cubic CoMnOsSi (F-43m, #216); DFT-PBEsol; elastic constant C12 226.0 GPa; elastic constant C44 142.8 GPa; maximum atom-resolved spin moment 2.749 Bohr magnetons; ν_H 0.326; longitudinal sound speed in the polycrystalline material 5.985 km/s; transverse sound velocity v_t of the polycrystalline aggregate 3.038 km/s
hexagonal HfMoN2 (P-6m2, #187), +2% equibiaxial strain in (0001); BLYP; N(E) within ~0.2 eV of E_F 0.676 states/eV per atom
rhombohedral ordered InGa0.5Al0.5O3 (R3, #146), uniaxial ε_[0001] = +2.25%, ε_⊥ = 0; DFT-PBE; CBM effective mass 0.20 m_0
HfZrGe2 (Pmmn); DFT-PBE; V/N 19 Å3/atom
MgSiO3 (R3c), -3% uniaxial strain along [0001]; DFT (LDA); calculated electronic band gap 5.4 eV; vs experiment: unstrained MgSiO3 (enstatite, Pbca): band gap 8.8 eV (300 K, normal-incidence specular reflectance)
face-centered cubic Pd; DFT-PBEsol; mean nearest-neighbour distance 2.743 Å; a 3.880 Å; mean bond length between the Pd site and its 12 nearest neighbours 2.743 Å; vs experiment: a = 3.89 Å (fcc)
orthorhombic AlB3N4 (Imm2, #44), at 3 GPa; PBE+D3(BJ); V/N 9 Å3/atom
monoclinic BiSbTe3 (Cm, #8); PBE+D3(BJ); energy relative to the P21/m ordering 0.877 meV/atom
NaCl-type BrCu; DFT-HSE06; calculated electronic band gap 2.0 eV; vs experiment: BrCu (F-43m): band gap 3.08 eV
B3 BeS, -1.5% strain applied along the [001] axis; DFT-PBEsol; total energy per atom referenced to zero strain 1.215 meV/atom; axial stress under uniaxial loading (tensile positive) -1.786 GPa
ZrO2 (P42/nmc); DFT-HSE06; calculated electronic band gap 5.7 eV; vs experiment: band gap 5.8 eV (tetragonal)
trigonal ordered HfS0.5Se1.5 (P-3m1, #164), P-3m1 atomic arrangement with 25% mixed pairs; PBE+D3(BJ); mass density 7.366 g cm⁻³; mean nearest-neighbour distance 2.626 Å; a 3.688 Å; unit cell dimension c 23.96 Å
S3Sb2, ultrathin sheet; PET-OMat-S (machine-learned potential) (remark: without LO-TO splitting); ω_max(Γ) 279 cm⁻¹
GeS, ultrathin sheet, at the lattice parameters of GeSe; MACE-MPA-0 (machine-learned potential) (remark: doubtful: it relaxed to a cell whose proportions differ from the given one's by over 8%); min. optical phonon freq. at Γ (imag. as negative) 77.52 cm⁻¹
chalcopyrite AgGaSe2 (I-42d, #122), -3.6% (001) biaxial strain, out-of-plane dimension fixed; DFT-PBEsol; total energy per atom referenced to zero strain 28.85 meV/atom; half-trace of the in-plane stress tensor (compression negative) -5.755 GPa
rhombohedral CoCu (R-3m, #166); DFT-PBE; net magnetization 0.8 μB per atom
hexagonal ordered W0.5Mo0.5SSe (P-6m2, #187), -3% equibiaxial strain in (0001); PBE+D3(BJ); V/N 18 Å3/atom
tetragonal CaNa5P3Sr (I-4m2, #119); PET-OMat-S+D3(BJ) (machine-learned potential); min. optical phonon freq. at Γ (imag. as negative) 33.47 cm⁻¹
wurtzite GaN; DFT-r2SCAN; compression modulus 199 GPa; vs experiment: bulk modulus 195 GPa (wurtzite)
monoclinic BiCs2SbTe4 (C2/m, #12); DFT-PBEsol; G_Hill 15.13 GPa; aggregate Young's modulus Y (VRH) 38.36 GPa; ν_H 0.268; longitudinal sound speed in the polycrystalline material 2.841 km/s; transverse sound velocity v_t of the polycrystalline aggregate 1.600 km/s
spinel Y2CdS4 (Fd-3m), -3% biaxial strain in the (001) plane; DFT-r2SCAN; mass density 4.008 g cm⁻³; mean nearest-neighbour distance 2.594 Å; minimum first-shell distance around S 2.548 Å; maximum distance from S to its first-shell neighbors 2.743 Å; strain along the (001) plane normal 3.546 %; vs experiment: unstrained Y2CdS4 (spinel, Fd-3m): density 3.94 g/cm³ (calculated from X-ray cell)
orthorhombic Al10EuFe2 (Cmcm, #63); PBE+U; a 8.981 Å; b 10.21 Å; unit cell dimension c 9.060 Å
cubic BiO3Ti (Pm-3m, #221); PET-OMat-S (machine-learned potential); compression modulus 179 GPa
monoclinic PdPtS4 (P21/c, #14); rev-vdW-DF2; mean bond length between the S site and its 3 nearest neighbours 2.263 Å